DFT results

According to scalar-relativistic ωB97M-V, an isolated pair of neutral N and Nb atoms (lowest electronic state found, relative to the separate atoms) (remark: not checked against measurements) has a V(r = 1 Å) of 32.19 eV, a V(r = 1.1 Å) of 15.22 eV, a V(r = 1.2 Å) of 5.285 eV, a V(r = 1.3 Å) of -0.509 eV, a V(r = 1.4 Å) of -3.762 eV and a V(r = 1.5 Å) of -5.384 eV. According to r²SCAN + T-matrix and Boltzmann transport, interstitial H in cubic BAs [F-43m] (charge -1, no free-carrier scattering, 1e20 defects/cm³) (remark: this method missed its lab check on dopants that give free carriers) has a mean inverse phonon lifetime at 1.5 THz from defect-induced force-constant changes alone of 0.19 ns⁻¹, a mean inverse phonon lifetime at 2 THz from defect-induced force-constant changes alone of 0.65 ns⁻¹, a mean inverse phonon lifetime at 3 THz from defect-induced force-constant changes alone of 5.2 ns⁻¹, a mean inverse phonon lifetime at 4 THz from defect-induced force-constant changes alone of 33 ns⁻¹, a mean inverse phonon lifetime at 6 THz from defect-induced force-constant changes alone of 40 ns⁻¹ and a mean inverse phonon lifetime at 8 THz from defect-induced force-constant changes alone of 31 ns⁻¹. At the DFT (r2SCAN) level, the (100) surface of AuAl2 [Fm-3m] (fluorite-type structure, 18.0 Å slab, with a stepped cut in a cell of 4.25 × 8.49 Å, for the Al atom 1.09 Å below the outermost atom) shows a Bader effective charge Q of 1.26 e and a shortest Al-Au interatomic distance of 2.595 angstrom. At the optB88-vdW//rev-vdW-DF2 level, the C(CH2CH3)CH2CH2CHCH ring adsorbed on Co/Si-terminated CoSi2(110) (remark: the same calculation in rev-vdW-DF2 missed its lab check) shows a formation energy w.r.t. CH4(g) + H2(g) of 5.27 eV. At the DFT (r2SCAN) level, a pair made of a C substitutional on N and a H interstitial defect in beta-Si3N4 (charge 0, Cs symmetry, local vibrational mode: the 2nd highest of 2, a bend or wag of H across its bond to C) (remark: may lie within the host's longitudinal optical band) shows a change in harmonic wavenumber when the defect's carbon-12 atom is replaced by carbon-13 of -7.8 cm^-1. At the HSE06 on r²SCAN geometries level, an O atom (bonded to 1 In, 1 Ga and 1 Zn; 3.78 Å from the defect) at interstitial H (charge -1; as a hydroxyl; nearest metals Ga at 2.4 Å, In at 2.6 Å, Zn at 2.9 Å, Ga at 3.1 Å and Ga at 3.3 Å) in amorphous multicomponent oxide with In, Ga and Zn cations in a mole ratio of 1:1:2 (remark: such values missed their lab check; a learned potential made the glass; metals trap two of the electrons, and in HSE06 such forms are almost never as stable as charge +1; includes a lasting rearrangement of the glass) shows a NQCC C_Q for ¹⁷O of 4.77 MHz. At the r²SCAN+rVV10 level, the band of the symmetric Ge-H stretch of GeH3 bonded to Ge (one mode per cell) at the reacting site before the step GeH3* → GeH* + H2(g) (at two bonded surface atoms (Ge-GeH3 and Ge-H)) on otherwise hydrogen-terminated Ge(110) surface (lateral cell size 1.4 nm²) shows an average length of the stretching bonds of 1.531 angstrom and a Cartesian IFC between the bonded atoms in the bond direction of 15.6 eV/Å². At the HSE06 on r²SCAN geometries level, an O atom (bonded to 1 In, 1 Ga and 1 Zn; 2.32 Å from the defect) at interstitial H (charge -1; as a hydroxyl; nearest metals In at 2.5 Å, Zn at 2.5 Å, In at 2.8 Å, Ga at 2.9 Å and In at 3.0 Å) in reduced-density amorphous InGaZnO4 (ρ = 4.75 g cm⁻³) (remark: such values missed their lab check; a learned potential made the glass; metals trap two of the electrons, and in HSE06 such forms are almost never as stable as charge +1) shows a NQCC C_Q for ¹⁷O of 5.37 MHz. At the harmonic transition-state theory on RPBE//rev-vdW-DF2 level, the reaction Ir(CH2CHCCH2)(Cp)* → Ir(Cp)* + CH2CHCCH2* on Ir(111) shows a log10(k1/s⁻¹), forward step, T = 200 °C of 11.7, a log10(k1/s⁻¹), forward step, T = 300 °C of 11.9, a log10(k1/s⁻¹), forward step, T = 400 °C of 12.0 and a lg(k_rev/s⁻¹) at 300 °C, site-normalised, unit coverages of 6.7. According to r²SCAN+rVV10 with spin–orbit coupling, free-standing single layer of 2H-WTe2 with one Te atom removed (remark: such values missed their lab check) has a trap level Et − Ev (2+/0) of -0.68 eV, a trap depth Ec − Et (2+/0) of 1.54 eV, a (+2/0) transition level referenced to vacuum of -5.27 eV, a trap level Et − Ev (0/-) of 0.91 eV, a trap depth Ec − Et (0/-) of -0.06 eV and a (0/-1) transition level referenced to vacuum of -3.68 eV. According to ωB97X-D3(BJ), gaseous ZnF⁻ (singlet, anion of: zinc monofluoride) has a r(Zn-F) of 1.944 angstrom. According to hybrid DFT (HSE06), an Au substitutional on Ga in wurtzite GaN (net spin moment: 1 μB for charge -1, 0 μB for charge -2) (remark: such barriers missed their lab check, and real ones can be far lower) has an electron capture barrier Eb (classical, CCD, initial charge state q = -1) of 0.13 eV, an Eb (Marcus), electron capture, q = -1 of 0.13 eV and a Marcus-theory energy barrier to hole capture, initial charge -2 of 1.47 eV. According to r²SCAN+rVV10, vacancy-compensated Al-doped Pca2₁ ZrO2, Al on 6.25% of cation sites and vacancies on 1.56% of O sites (in-plane cell vectors of the polar phase's (111) plane scaled by -1% biaxial strain, own orientation of lowest energy, one special quasi-random Zr30Al2O63 cell) (remark: not checked against measurements; the polar phase is strongly distorted; the best-oriented polar phase is strongly distorted) has an energy referenced to the polar Pca21 film of 0.0 meV per formula unit. At the RPBE//rev-vdW-DF2 level, the reaction Pt(CH3)(cod)* → Pt(cod)* + CH3* on Si-terminated PtSi(011) (axes b < a < c) (cod: 1,5-cyclooctadiene) shows an Ea from the adsorbed reactant of 0.41 eV. According to ωB97M-V//ωB97X-D3(BJ), the gas-phase electron-impact dissociative ionization Se(OH) + e⁻ → Se⁺ + OH + 2e⁻ (remark: not checked against measurements) has a thermodynamic threshold energy at 0 K of 12.53 eV. According to r²SCAN+rVV10, the reaction O-H* + HfI4 → O-HfI3* + HI on amorphous SiO2 with 4.1 OH/nm² (lateral cell area: 1.45 nm²) (remark: one patch of a glass that a learned potential made; the slab has a lower form) has a q_Bader of the reacting O atom at the transition state of -1.45 e, a q_Bader of the reacting H atom at the transition state of 0.32 e, a q_Bader of the reacting Hf atom at the transition state of 2.27 e and a q_Bader of the reacting I atom at the transition state of -0.38 e.